Simulation summary

crystal & symmetry & system & method & result \\
\hline
hexagonal ZrIrSn & #190 & point defect $\mathrm{Mn_{Ir}}$ (10-fold site), 1 in every 12 substituted & vdW-DF-cx & electronic DOS in a window of about ±0.4 eV centered on the Fermi energy 0.440 states/eV per atom \\
trigonal Ca$_2$Zn$_6$Si$_3$ & #157 & neutral point defect $\mathrm{Si_{Zn}}$ (4-fold site), 33-site supercell & DFT (r2SCAN) & electronic DOS in a window of about ±0.4 eV centered on the Fermi energy 0.178 states/eV per atom \\
hexagonal CaAu$_2$In & #194 & - & hybrid DFT (HSE06) & electronic DOS in a window of about ±0.4 eV centered on the Fermi energy 0.317 states/eV per atom \\
L12 TiAl$_3$ & #221 & point defect $\mathrm{Re_{Al}}$, 1 in every 24 substituted & AM05 & electronic DOS in a window of about ±0.4 eV centered on the Fermi energy 0.498 states/eV per atom \\
trigonal BaMgAg$_2$In$_2$ & #164 & point defect $\mathrm{Pb_{In}}$, with 12.5% lead & DFT (r2SCAN) & electronic DOS in a window of about ±0.4 eV centered on the Fermi energy 0.468 states/eV per atom \\
hexagonal MoRu$_3$ & #194 & - & hybrid DFT (HSE06) & electronic DOS in a window of about ±0.4 eV centered on the Fermi energy 0.783 states/eV per atom; Voigt–Reuss–Hill shear modulus 191.4 GPa; VRH Young's modulus 484.0 GPa; elastic modulus C$_{11}$ 584.1 GPa; elastic modulus C$_{12}$ 228.6 GPa; elastic modulus C$_{13}$ 198.6 GPa \\
rhombohedral IrPt$_3$Ni$_3$ & #148 & - & HISS & electronic DOS in a window of about ±0.4 eV centered on the Fermi energy 0.343 states/eV per atom; spin polarization near the Fermi level -31.79 %; highest spin moment of any atom 1.264 μ_B \\
tetragonal Ba$_2$Pd$_4$CuSn$_3$ & #115 & point defect $\mathrm{Sr_{Ba}}$, 1 in every 8 substituted & DFT (PBEsol) & electronic DOS in a window of about ±0.4 eV centered on the Fermi energy 0.563 states/eV per atom \\
Sr2IrPt3Ge4 & P-4m2 & - & DFT (PBEsol) & electronic DOS in a window of about ±0.4 eV centered on the Fermi energy 0.443 states/eV per atom \\
trigonal YScCSe & #164 & point defect $\mathrm{Ge_{C}}$ (next to 6 Sc), 1 in every 8 substituted & DFT (PBEsol) & electronic DOS in a window of about ±0.4 eV centered on the Fermi energy 0.176 states/eV per atom \\
tetragonal Y$_4$ScP$_5$ & #87 & neutral point defect $\mathrm{Li_{i}}$, 30-site supercell & DFT (r2SCAN) & electronic DOS in a window of about ±0.4 eV centered on the Fermi energy 0.117 states/eV per atom \\
monoclinic RuRh$_4$ & #12 & - & N12 & electronic DOS in a window of about ±0.4 eV centered on the Fermi energy 1.291 states/eV per atom \\